DFT (PBEsol) run on KUCuS3 in Cmcm, #63, uniaxial [001] strain of +1.5%, laterally clamped finished: ⟨dNN⟩ = 2.509 angstrom, shortest Cu–neighbor distance in the first coordination shell = 2.284 angstrom, longest Cu–X distance (X = first-shell neighbor) = 2.337 angstrom
DFT (r2SCAN) run on RuPdSi in P4/nmm, #129, same cell size and shape as CoPdSi finished: ⟨dNN⟩ = 2.266 angstrom, average nearest-neighbor distance at the 8-coordinate Ru site = 2.425 angstrom
DFT (r2SCAN) run on MgMnCu4Al2 in P4/mmm, on the lattice of MgMnCu4Zn2 finished: ⟨dNN⟩ = 2.565 angstrom, average Al-site bond length (first coordination sphere) = 2.688 angstrom
HSE06+D3 run on HfZrPdS6 in P1, #1, biaxially strained by +2% in the (010) plane, cell otherwise fixed finished: ⟨dNN⟩ = 2.327 angstrom, shortest Pd–neighbor distance in the first coordination shell = 2.332 angstrom, longest Pd–X distance (X = first-shell neighbor) = 2.371 angstrom
DFT (r2SCAN) run on Al4Zr2C5 in R-3m, +1.5% uniaxial strain along [1-100], other dimensions held finished: ⟨dNN⟩ = 2.096 angstrom, shortest Al–neighbor distance in the first coordination shell = 1.939 angstrom, longest Al–X distance (X = first-shell neighbor) = 2.158 angstrom
DFT (r2SCAN) run on HfPd5 in Cmmm, #65, same cell size and shape as MoPd5 finished: ⟨dNN⟩ = 2.744 angstrom, average nearest-neighbor distance at the 12-coordinate Hf site = 2.756 angstrom
DFT (r2SCAN) run on In6PBi2Sb3 in Cm, #8, uniaxial [001] strain of +3%, laterally clamped finished: ⟨dNN⟩ = 2.786 angstrom, shortest Sb–neighbor distance in the first coordination shell = 2.823 angstrom, longest Sb–X distance (X = first-shell neighbor) = 2.978 angstrom
DFT (PBEsol) run on Si2CO6 in C2, #5, biaxially strained by +1.5% in the (001) plane, cell otherwise fixed finished: ⟨dNN⟩ = 1.491 angstrom, shortest C–neighbor distance in the first coordination shell = 1.391 angstrom, longest C–X distance (X = first-shell neighbor) = 1.391 angstrom
DFT (PBEsol) run on Cr3Se4 in P-1, +3% biaxial strain in the (001) plane, other dimensions held finished: ⟨dNN⟩ = 2.506 angstrom, shortest Cr–neighbor distance in the first coordination shell = 2.474 angstrom, longest Cr–X distance (X = first-shell neighbor) = 2.642 angstrom
DFT (PBEsol) run on Sr2Fe2BiSbN in Cm, on the lattice of Sr2Fe2BiAsN finished: ⟨dNN⟩ = 2.245 angstrom, average nearest-neighbor distance at the 3-coordinate Sb site = 2.529 angstrom
DFT (r2SCAN) run on Sr4Au2O in P21/m, #11, same cell size and shape as Ba4Au2O finished: ⟨dNN⟩ = 2.655 angstrom, average Sr-site bond length (first coordination sphere) = 2.402 angstrom
DFT (r2SCAN) run on MoRu3Ni2 in Amm2, #38, uniaxial [100] strain of +2%, laterally clamped finished: ⟨dNN⟩ = 2.599 angstrom, shortest Mo–neighbor distance in the first coordination shell = 2.570 angstrom, longest Mo–X distance (X = first-shell neighbor) = 2.736 angstrom